Calculations on H2 adsorbed on methylated amorphous SiO2 (a model of SiOCH), with 2.8 Si-CH3 and 1.4 OH per nm², carrying the product of O-H* + Mo(cht)(CO)3 → O-Mo(CO)3(cht·H)* (1.45 nm² cell) with transition-state theory on rev-vdW-DF2//r2SCAN+rVV10 (remark: not checked against measurements; one patch of a glass that a learned potential made; the precursor's own reaction is doubtful; the slab may have a lower form) yield a log10(k_des/s⁻¹) for molecular desorption at 250 °C of 13.0, a log10(k_des/s⁻¹) for molecular desorption at 350 °C of 13.0 and a log10(k_des/s⁻¹) for molecular desorption at 450 °C of 12.9.
With transition-state theory on rev-vdW-DF2//r2SCAN+rVV10, we obtain for dimethylbis(methylcyclopentadienyl)hafnium adsorbed on a full inhibitor layer of aniline (bound by aniline → C6H6N* + ½ H2; 5.4 per nm²), less one molecule per cell, on clean Cu(111) (1.48 nm² cell) (remark: not checked against measurements; with estimated vibrations) a log10(k_des/s⁻¹) for molecular desorption at 150 °C of 12.4.
With transition-state theory on rev-vdW-DF2//r2SCAN+rVV10, we obtain for H2 adsorbed on Si(100)-(2×1), with one H on each dimer atom, carrying the product of Mo(MeCp)(CO)2(NO) → Mo(MeCp)(CO)(NO)* + CO (1.18 nm² cell) (remark: not checked against measurements) a log10(k_des/s⁻¹) for molecular desorption at 150 °C of 12.1, a log10(k_des/s⁻¹) for molecular desorption at 250 °C of 12.1, a log10(k_des/s⁻¹) for molecular desorption at 350 °C of 12.0 and a log10(k_des/s⁻¹) for molecular desorption at 450 °C of 12.0.
With transition-state theory on optB88-vdW//r2SCAN+rVV10, we obtain for TiI4 adsorbed on a full inhibitor layer of aniline (bound by aniline → C6H6N* + ½ H2; 4.5 per nm²) on clean (100) surface of TiN (1.78 nm² cell) (remark: not checked against measurements; with estimated vibrations) a log10(k_des/s⁻¹) for molecular desorption at 250 °C of 12.6.
With transition-state theory on rev-vdW-DF2//r2SCAN+rVV10, we obtain for H2 adsorbed on a full inhibitor layer of butyltrihydroxysilane (bound by Si(nBu)(OH)3 + OH* → SiC4H11O3* + H2O; 3.6 per nm²) on non-crystalline Al2O3 with 7.2 surface OH groups per square nanometer (1.11 nm² cell) (remark: r2SCAN+rVV10 missed its lab check on layers' densities and losses; one patch of a glass that a learned potential made; the slab has a lower form) a log10(k_des/s⁻¹) for molecular desorption at 250 °C of 12.9, a log10(k_des/s⁻¹) for molecular desorption at 350 °C of 12.8 and a log10(k_des/s⁻¹) for molecular desorption at 450 °C of 12.6.
Calculations on bis(2,4-dimethylpentadienyl)ruthenium adsorbed on a full inhibitor layer of (dimethylamino)trimethylsilane (bound by SiMe3(NMe2) → SiC5H14N* + ½ H2; 1.9 per nm²) on clean Ru(0001) (1.57 nm² cell) with transition-state theory on optB88-vdW//r2SCAN+rVV10 (remark: not checked against measurements; with estimated vibrations) yield a log10(k_des/s⁻¹) for molecular desorption at 150 °C of 10.2, a log10(k_des/s⁻¹) for molecular desorption at 250 °C of 11.9 and a log10(k_des/s⁻¹) for molecular desorption at 350 °C of 13.0.
Calculations on (cyclopentadienyl)tris(dimethylamido)hafnium adsorbed on a full inhibitor layer of butanethiol (bound by BuSH → C4H9S* + ½ H2; 6.1 per nm²), less one molecule per cell, on bare W(110) (1.48 nm² cell) with transition-state theory on r2SCAN+rVV10 (remark: not checked against measurements; the reference layer relaxed to a lower form; with estimated vibrations) yield a log10(k_des/s⁻¹) for molecular desorption at 150 °C of 12.8.
With transition-state theory on optB88-vdW//r2SCAN+rVV10, we obtain for tetrakis(dimethylamido)hafnium adsorbed on a full inhibitor layer of 1-octanethiol (bound by OctSH + OH* → C8H17S* + H2O; 4.2 per nm²), less one molecule per cell, on non-crystalline HfO2 with 6.7 surface OH groups per square nanometer (1.19 nm² cell) (remark: not checked against measurements; one patch of a glass that a learned potential made; with estimated vibrations) a log10(k_des/s⁻¹) for molecular desorption at 150 °C of 7.7, a log10(k_des/s⁻¹) for molecular desorption at 250 °C of 9.9 and a log10(k_des/s⁻¹) for molecular desorption at 350 °C of 11.4.
Calculations on MoO2Cl2 adsorbed on a full inhibitor layer of butylphosphonic acid (bound by BuPO3H2 → PC4H10O3* + ½ H2; 4.8 per nm²) on bare Pt(111) (1.67 nm² cell) with transition-state theory on rev-vdW-DF2//r2SCAN+rVV10 (remark: not checked against measurements; with estimated vibrations) yield a log10(k_des/s⁻¹) for molecular desorption at 250 °C of 12.7.
With transition-state theory on rev-vdW-DF2//r2SCAN+rVV10, we obtain for H2 adsorbed on Cu2O(100) with 5.6 bridging OH per nm² (a model of copper's native oxide), carrying the product of O-H* + Ru(EtCp)(NC4H4) → O-Ru(EtCp)* + pyrrole (1.43 nm² cell) (remark: not checked against measurements; the precursor's own reaction is doubtful) a log10(k_des/s⁻¹) for molecular desorption at 350 °C of 13.1 and a log10(k_des/s⁻¹) for molecular desorption at 450 °C of 13.1.
Calculations on HfCl4 adsorbed on a full inhibitor layer of 3-hexyne (bound by hexyne → C6H9* + ½ H2; 3.2 per nm²) on bare cubic TaN(100), distorted (1.54 nm² cell) with transition-state theory on rev-vdW-DF2//r2SCAN+rVV10 (remark: not checked against measurements; its electronic state is in doubt; the ideal slab's distortion is peculiar to this cell; with estimated vibrations) yield a log10(k_des/s⁻¹) for molecular desorption at 150 °C of 12.8.
Calculations on tris(tert-butoxy)(hydroxy)silane adsorbed on a full inhibitor layer of butanethiol (bound by BuSH → C4H9S* + ½ H2; 5.9 per nm²), less one molecule per cell, on clean Mo(110) (1.54 nm² cell) with transition-state theory on rev-vdW-DF2//r2SCAN+rVV10 (remark: not checked against measurements; with estimated vibrations) yield a log10(k_des/s⁻¹) for molecular desorption at 150 °C of 12.8.